LaTi3O6 (P-1) by r2SCAN+U -> cell volume per atom 11.5 Å^3/atom
Mo2AlBa4LiO12 (Fd-3m) by r2SCAN -> E_f -2.85 eV atom⁻¹